First-principles data

AlN (P6₃mc), ordered Mg-for-Al substitution (1 per 8 Al sites), WZ structure, P3m1 Al₇MgN₈ cell, charge state q = 0, (101̄0)[1̄21̄0] shear loading, other σij = 0 / DFT-r2SCAN / total magnetization per 16-atom cell under 0% shear strain: 1 μ_B / total magnetization per 16-atom cell under 1.4% shear strain: 1 μ_B / total magnetization per 16-atom cell under 3.5% shear strain: 1 μ_B / total magnetization per 16-atom cell under 7% shear strain: 1 μ_B / total magnetization per 16-atom cell under 10.5% shear strain: 1 μ_B / total magnetization per 16-atom cell under 14% shear strain: 0.99 μ_B